crystal; symmetry; method; width of the photon-energy range with hyperbolic dispersion [eV]; average interband dielectric loss factor ε″ over the 800–2500 nm band
MgPdZn2; #139; DFT (r2SCAN); 0.00; 19
MgGaAl3; #11; DFT (r2SCAN); 0.00; 92
V4Mo5Cr; #123; DFT (r2SCAN); 0.00; 38
Sr2Pd3In; #194; DFT (r2SCAN); 0.00; 31
Ca4Au3As; #139; DFT (r2SCAN); 0.00; 11
LaMg3Ag4; #166; DFT (r2SCAN); 0.00; 45
Ta2Nb5Pd2; #2; DFT (r2SCAN); 0.00; 71
Y2Pd2Ag; #127; DFT (r2SCAN); 0.00; 38
PrCu4Al8; #139; DFT (r2SCAN); 0.00; 56
YPt2In; P21/m; DFT (r2SCAN); 0.00; 39
CaRh3Sn2; #183; DFT (r2SCAN); 0.00; 18
Y5Au4Zn; P4/mmm; DFT (r2SCAN); 0.00; 33